N-doped Σ19 (116)[11̄0] symmetric tilt grain boundary in bcc Mo, one solute atom per 0.61 nm² by DFT-PBEsol (remark: the same calculation in r2SCAN missed its lab check) => E_seg,min (from a bulk Mo interstitial site, negative if bound) -2.12 eV